Simulation summary

compound; space group; theory; remark; bulk modulus divided by modulus of rigidity; longitudinal sound velocity [km s⁻¹]; transverse sound velocity [km s⁻¹]; average sound velocity [km s⁻¹]; Debye temperature [K]; amorphous limit of the lattice thermal conductivity [W/m·K]
Ag3CuF8; No. 166; DFT-r2SCAN; metallic, and in good metals electrons carry most of the heat; 3.90; 4.73; 2.07; 2.34; 299; 0.91
Sr2YCu2NiO7; Ima2; r2SCAN+U; -; 2.08; 6.15; 3.33; 3.71; 473; 1.3
LiBS2O8; No. 7; DFT-r2SCAN; -; 1.74; 5.12; 2.92; 3.25; 414; 1.1
Sc2AsSe; No. 59; DFT-r2SCAN; metallic, and in good metals electrons carry most of the heat; 1.50; 5.79; 3.44; 3.81; 414; 0.94